Computed values

| Compound | Space group | Functional | Result |
|---|---|---|---|
| Ba-Ni-Pt-Sn compound Ba$_2$NiPt$_4$Sn$_3$ | P-4m2, tetragonal | r2SCAN | states at the Fermi level per eV per atom of its element (Ba 5d) 0.47; states at the Fermi level per eV per atom of its element (Ni 3d) 0.80; states at the Fermi level per eV per atom of its element (Pt 5d) 0.29; states at the Fermi level per eV per atom of its element (Sn 5s) 0.040; states at the Fermi level per eV per atom of its element (Sn 5p) 0.61 |
| Cs6PtCl2 | Pnnm | r²SCAN+rVV10 | plasma frequency 0.50 eV; rms Fermi velocity 2.49 ×10⁵ m/s; resistivity times mean free path 521 ×10⁻¹⁶ Ω m²; lowest plasma frequency 0.43 eV; highest plasma frequency 0.60 eV; resistivity times mean free path along best axis 413 ×10⁻¹⁶ Ω m² |
| Rb2Ca2BiP | P4mm | r²SCAN+rVV10 | volume 37.0 Å³/atom |
| Au-Ga-Sn compound Au$_4$GaSn | Cmc2$_1$, orthorhombic | r2SCAN | plasma frequency 5.72 eV; rms Fermi velocity 8.17 ×10⁵ m/s; resistivity times mean free path 13.4 ×10⁻¹⁶ Ω m²; lowest plasma frequency 5.41 eV; highest plasma frequency 6.00 eV; resistivity times mean free path along best axis 12.5 ×10⁻¹⁶ Ω m² |
| Pt-Zn-Al compound Pt$_2$ZnAl | P4/mmm, tetragonal | r2SCAN | states at Fermi level with spin-orbit coupling 0.21 per eV per atom; cohesive energy with spin-orbit coupling 4.64 eV/atom |
| Sc-Cu compound ScCu$_3$ | R-3m, rhombohedral | r2SCAN | interband ε2 (0.5 eV) 118; interband ε2 (0.75 eV) 44; interband ε2 (1 eV) 32; interband ε2 (1.25 eV) 25; interband ε2 (1.5 eV) 16; interband ε2 (2 eV) 13 |
| Tl2NpCl4F2 | C2/m | r²SCAN+rVV10 | net magnetic moment 0.33 μB/atom |
| ZnTi4N3 | P63/mmc | r2SCAN | wavelength (dip in reflectance) 740 nm; reflectance (dip in reflectance) 56 % |
| LaAgSnTe3 | P21/m | r²SCAN+rVV10 | elastic constant (C11) 54.0 GPa; elastic constant (C12) 30.4 GPa; elastic constant (C13) 26.3 GPa; elastic constant (C22) 82.4 GPa; elastic constant (C23) 23.7 GPa; elastic constant (C33) 75.0 GPa |
| C4H14F5InN2 | Ibam | r²SCAN+rVV10 | formation energy -0.92 eV/atom |
| TiNbRu2 | Fm-3m | r2SCAN | interband ε2 (0.5 eV) 73; interband ε2 (0.75 eV) 37; interband ε2 (1 eV) 25; interband ε2 (1.25 eV) 22; interband ε2 (1.5 eV) 20; interband ε2 (2 eV) 26 |
| BaCaYSbO6 | F-43m | r2SCAN | nearest neighbours (Sb–O) 1.97 Å; nearest neighbours (Y–O) 2.20 Å; nearest neighbours (Ba–O) 2.95 Å; nearest neighbours (Ca–O) 2.95 Å |
| C$_5$H$_5$AgClN$_3$O$_3$ | P2$_1$2$_1$2, orthorhombic | r²SCAN+rVV10 | mean Bader basin volume (Ag) 21.1 Å³; mean Bader basin volume (C) 9.5 Å³; mean Bader basin volume (O) 15.2 Å³; mean Bader basin volume (N) 10.8 Å³; mean Bader basin volume (H) 4.9 Å³; mean Bader basin volume (Cl) 29.1 Å³ |
| C$_9$H$_{10}$CuN$_6$O | P-1, triclinic | r²SCAN+rVV10 shifted to the HSE06 gap | onset of direct absorption at 1 per μm 3.40 eV; calculated onset above band gap 0.57 eV; onset of direct absorption at 10 per μm 3.48 eV; direct absorption at 589 nm 0.00 per μm; efficiency of an ideal solar cell 0.5 μm thick by direct absorption 2.7 % |
| Ca$_3$As$_2$F | C2/c, monoclinic | r2SCAN | mean Bader basin volume (Ca) 14.4 Å³; mean Bader basin volume (As) 41.8 Å³; mean Bader basin volume (F) 15.0 Å³ |
| potassium manganese titanium chloride (KMnTiCl$_6$) | C2/c, monoclinic | r²SCAN+U+rVV10 | net magnetic moment 0.67 μB/atom |
| Nb$_8$O$_3$(PO$_4$)(P$_2$O$_7$)$_7$ | P1, triclinic | r2SCAN | effective density of valence states at 300 K 2.2e+20 per cm³; distance to the next valence band of its spin 0.10 eV; distance to the valence top of the other spin 2.39 eV |
| Ag-In-Ga compound AgIn$_6$Ga$_3$ | P2$_1$/c, monoclinic | r2SCAN | states at the Fermi level 0.39 per eV per atom |
| strontium aluminum germanide (Sr$_7$Al$_4$Ge$_9$) | Fmm2, orthorhombic | r2SCAN | volume 26.1 Å³/atom |
| Na-Ra-Sn compound Na$_2$RaSn | Pmmn, orthorhombic | r2SCAN | reflectance (450 nm) 48 %; reflectance (550 nm) 52 %; reflectance (633 nm) 53 %; reflectance (650 nm) 54 % |
| Cs2Ce2HfSe6 | C2/m | HSE06 | calculated least direct gap 2.86 eV |
| Sr2TaO3N | Cmcm | HSE06 | calculated least direct gap 2.00 eV; calculated band gap with spin-orbit coupling 2.00 eV; calculated least direct gap with spin-orbit coupling 2.00 eV |
| palladium zinc silicide (Pd$_3$Zn$_3$Si) | R-3m, rhombohedral | r2SCAN | volume 15.2 Å³/atom |
| Ba2GaGeAs | Pmmn | r²SCAN+rVV10 | absorption of a small sphere in water (400 to 700 nm) 13 μm²/μm³; absorption of a small sphere in water (700 to 1350 nm) 6.2 μm²/μm³ |
| scandium gallium sulfide (ScGaS$_3$) | Pnma, orthorhombic | r2SCAN | calculated least direct gap 2.43 eV |
| V$_2$FeCoIr$_2$Al$_2$ | P-4m2, tetragonal | r2SCAN | reflectance (450 nm) 58 %; reflectance (550 nm) 49 %; reflectance (633 nm) 49 %; reflectance (650 nm) 49 % |
| Rb$_3$(B$_{12}$H$_{12}$)Cl | R-3m, rhombohedral | r2SCAN | gap slope with pressure 144 meV/GPa; calculated gap slope with log volume -2.55 eV; calculated least direct gap slope with log volume -2.91 eV; hydrostatic bulk modulus 17.7 GPa |
| Ba-Sr-In compound BaSrIn$_4$ | P-6m2, hexagonal | r2SCAN | plasmonic quality −ε1/ε2 at 633 nm 0.39; sunlight absorbed by an opaque piece 39 %; daylight through a 10 nm film 19 %; width of hyperbolic range 0.00 eV; mean interband ε2 from 800 to 2500 nm 24 |
| Fr$_2$Hg$_3$Ge$_2$S$_8$ | P-1, triclinic | r²SCAN+rVV10 | formation energy -0.65 eV/atom |
| Mg2NiTa2O8 | C2/c | r²SCAN+U shifted to the HSE06 gap | refractive index at 589 nm (along b) 2.02; refractive index at 589 nm (at 35° from a) 2.02; refractive index at 589 nm (at 35° from c) 2.06 |
| barium lanthanum phosphide (BaLa$_5$P$_6$) | C2/m, monoclinic | r²SCAN+rVV10 | mean Bader basin volume (Ba) 26.2 Å³; mean Bader basin volume (La) 22.8 Å³; mean Bader basin volume (P) 34.0 Å³ |
| potassium indium plutonium sulfide (K$_3$InPu$_2$S$_6$) | C2/m, monoclinic | r²SCAN+rVV10 | energy above hull 34 meV/atom; cohesive energy 4.27 eV/atom; density 4.88 g/cm³; formation energy with spin-orbit coupling -1.655 eV/atom |